According to B2GP-PLYP-D3(BJ)//ωB97X-D3(BJ), the gas-phase reaction e + WOF₄ → WF₄ + O⁺ + 2e (remark: not checked against measurements) has a reaction threshold energy from thermochemistry at 0 K of 20.98 eV.

At the PBE0-D3(BJ)//ωB97X-D3(BJ) level, the gas-phase dissociative electron attachment e⁻ + Al(MeCp)Me2 → AlMe2⁻ + MeCp (remark: not checked against measurements) shows a reaction threshold energy from thermochemistry at 0 K of 2.48 eV.

According to CCSD(T)//ωB97X-D3(BJ), the gas-phase DEA channel Ir(C₂H₄)₂ + e⁻ → Ir(C₂H₄)⁻ + C₂H₄ (remark: not checked against measurements; a ground state's spin is unsure) has a reaction threshold energy from thermochemistry at 0 K of 1.30 eV.

At the ωB97M-V//ωB97X-D3(BJ) level, the polar dissociation of an isolated MoO₂(OH)₂ molecule to MoO(OH)₂⁺ and O⁻ by electron impact (remark: not checked against measurements) shows a reaction threshold energy from thermochemistry at 0 K of 12.82 eV.

According to r2SCAN-D4//ωB97X-D3(BJ), the gas-phase dissociative ionization e⁻ + Ni(CO)(PF3) → Ni(CO)⁺ + PF3 + 2 e⁻ (remark: not checked against measurements) has a reaction threshold energy from thermochemistry at 0 K of 9.95 eV.

According to CCSD(T)//ωB97X-D3(BJ), dissociative electron ionisation of an isolated SiClBr₂I molecule into SiClBrI⁺, atomic bromine and 2 outgoing electrons (remark: not checked against measurements) has a reaction threshold energy from thermochemistry at 0 K of 11.22 eV.

At the B2GP-PLYP-D3(BJ)//ωB97X-D3(BJ) level, the gas-phase dissociative ionization e⁻ + Mn(CO)2 → Mn(CO)⁺ + CO + 2 e⁻ (remark: not checked against measurements; spin-contaminated) shows a reaction threshold energy from thermochemistry at 0 K of 7.35 eV.

According to r2SCAN-D4//ωB97X-D3(BJ), the gas-phase dissociative ionization e⁻ + MnMe(CO)3 → Mn(CO)3 + CH3⁺ + 2 e⁻ (remark: not checked against measurements; a ground state's spin is unsure) has a reaction threshold energy from thermochemistry at 0 K of 12.29 eV.

At the ωB97M-V//ωB97X-D3(BJ) level, the gas-phase dissociative ionization e⁻ + GaF3(py) → GaF3 + pyridine⁺ + 2 e⁻ (py: pyridine) (remark: not checked against measurements) shows a reaction threshold energy from thermochemistry at 0 K of 10.84 eV.

At the PBE0-D3(BJ)//ωB97X-D3(BJ) level, the gas-phase dissociative ionization e⁻ + FeCpCl(CO)2 → FeCp(CO)2 + Cl⁺ + 2 e⁻ (remark: not checked against measurements) shows a reaction threshold energy from thermochemistry at 0 K of 15.84 eV.

At the r2SCAN-D4//ωB97X-D3(BJ) level, the reaction Zr(OH)₂(g) + e⁻ → Zr(OH)(g) + OH⁺(g) + 2e⁻ (remark: not checked against measurements; a ground state's spin is unsure) shows a reaction threshold energy from thermochemistry at 0 K of 18.52 eV.

At the PBE0-D3(BJ)//ωB97X-D3(BJ) level, gas-phase AlH₂⁺ production via e⁻ + AlH₂(AsH₃) → AlH₂⁺ + AsH₃ + 2e⁻ (remark: not checked against measurements) shows a reaction threshold energy from thermochemistry at 0 K of 7.75 eV.

According to ωB97M-V//ωB97X-D3(BJ), the gas-phase dissociative electron attachment e⁻ + InF3(thf) → InF2(thf)⁻ (as loosely held pieces) + F (thf: tetrahydrofuran) (remark: not checked against measurements) has a reaction threshold energy from thermochemistry at 0 K of 2.08 eV.

According to r2SCAN-D4//ωB97X-D3(BJ), electron-attachment-induced dissociation of gaseous ZrH into Zr⁻ and a neutral hydrogen atom (remark: not checked against measurements; a ground state's spin is unsure; an atom's spin-orbit lowering may be too small) has a reaction threshold energy from thermochemistry at 0 K of 2.22 eV.

According to CCSD(T)//ωB97X-D3(BJ), dissociative electron ionisation of an isolated AsF₂ molecule into AsF⁺, atomic fluorine and 2 outgoing electrons (remark: not checked against measurements) has a reaction threshold energy from thermochemistry at 0 K of 13.87 eV.

According to PBE0-D3(BJ)//ωB97X-D3(BJ), the gas-phase dissociative ionization e⁻ + FeOF → FeO⁺ + F + 2 e⁻ (remark: not checked against measurements; a ground state's spin is unsure) has a reaction threshold energy from thermochemistry at 0 K of 13.52 eV.